Crystal  System  Theory  Remark  lg(r_net / s⁻¹) per site, competing pathways excluded, T = 150 °C  lg(r_net / s⁻¹) per site, competing pathways excluded, T = 250 °C  lg(r_net / s⁻¹) per site, competing pathways excluded, T = 350 °C
methyl-functionalized amorphous SiO₂ (model of SiOCH) with 2.8 Si-CH₃/nm² and 1.4 OH/nm²  reaction C-H* + RuO4 → C-(RuO4·H)* at a full inhibitor layer of HCOOH (bound by HCOOH + OH* → CHO2* + H2O; 1.4 per nm²), 1.45 nm² supercell, gas pressure 10 Pa  transition-state theory on r²SCAN+rVV10  not checked against measurements; one patch of a glass that a learned potential made; the slab may have a lower form; with estimated vibrations  -9.3  -7.5  -6.3